Calculated properties

FeCo2 in C2/m, (110) surface, 3.4 Å film by r²SCAN => γ_surf 2.68 J/m2
Ru3PtAl4 in R-3m, (11-20) surface, 10.5 Å film by PBEsol => γ_surf 2.47 J/m2
Au5Sc(10-10) surface in No. 189, thickness t = 4.3 Å by WC (remark: doubtful: it includes the strain energy of another functional's geometry) => γ_surf 1.54 J/m2
C3MnSc3(001) surface in No. 63, thickness t = 9.3 Å by PBEsol => γ_surf 1.52 J/m2
Rh2PtIn in I4/mmm, (100) surface, 6.0 Å film by r²SCAN => γ_surf 1.76 J/m2
La2SbSe(11-20) surface in No. 166, thickness t = 8.9 Å by HSEsol (remark: doubtful: it includes the strain energy of another functional's geometry) => γ_surf 1.02 J/m2
Ge2Se2SnTe(110) surface in No. 36, thickness t = 17.1 Å by HSE06 => γ_surf 0.03 J/m2
Ti3Te in Pm-3m, (111) surface, 7.1 Å film by HSE06 (remark: doubtful: it includes the strain energy of another functional's geometry) => γ_surf 1.48 J/m2
CuS2Y(100) surface in No. 62, thickness t = 13.3 Å by PBEsol => γ_surf 0.57 J/m2
BaMg2AuSi in I4mm, (100) surface, 9.1 Å film by WC (remark: doubtful: it includes the strain energy of another functional's geometry) => γ_surf 0.90 J/m2
Al5PSb4(100) surface in No. 82, thickness t = 19.0 Å by r²SCAN (remark: doubtful: it includes the strain energy of another functional's geometry) => γ_surf 1.15 J/m2
Ca4N2ClI in R-3m, (11-20) surface, 9.2 Å film by LDA (remark: doubtful: it includes the strain energy of another functional's geometry) => γ_surf 1.04 J/m2
Co4Ni5 in I4/mmm, (100) surface, 11.0 Å film by MACE-MPA-0 (machine-learned potential) => γ_surf 2.69 J/m2
GeInTe3(010) surface in No. 11, thickness t = 8.5 Å by WC (remark: doubtful: it includes the strain energy of another functional's geometry) => γ_surf 0.38 J/m2
In4GaTe4Se in Imm2, (100) surface, 6.4 Å film by r²SCAN => γ_surf 0.36 J/m2
FeLa2RuSi4(010) surface in No. 38, thickness t = 6.3 Å by HSE06 (remark: doubtful: it includes the strain energy of another functional's geometry) => γ_surf 1.48 J/m2
Mo4V3(100) surface in No. 139, thickness t = 7.6 Å by BEEF-vdW (remark: doubtful: it includes the strain energy of another functional's geometry) => γ_surf 3.23 J/m2
Ba2Bi2Sn(100) surface in No. 127, thickness t = 12.6 Å by PET-OMAD-S (machine-learned potential) (remark: doubtful: the cells may differ in a second way, such as a distortion that only some of them made, so their differences needn't come from the stated change) => γ_surf 0.39 J/m2
Ti3WNi2 in P4/mmm, (110) surface, 4.4 Å film by HSE06 (remark: doubtful: it includes the strain energy of another functional's geometry) => γ_surf 2.18 J/m2
LaInOSe2 in Aem2, (110) surface, 10.6 Å film by PBEsol => γ_surf 0.61 J/m2
Al2Mg3Pd4(0001) surface in No. 164, thickness t = 8.4 Å by rev-vdW-DF2 (remark: doubtful: it includes the strain energy of another functional's geometry) => γ_surf 0.89 J/m2
Mg2Sn5 in P4/mbm, (101) surface, 7.7 Å film by r2SCAN+D3(BJ)-ATM (remark: doubtful: it includes the strain energy of another functional's geometry) => γ_surf 0.64 J/m2
AlGa2P3(100) surface in No. 5, thickness t = 17.3 Å by PBEsol => γ_surf 0.97 J/m2
monoclinic O4PbSe(001) surface, thickness t = 3.5 Å by MACE-MPA-0 (machine-learned potential) => γ_surf 0.25 J/m2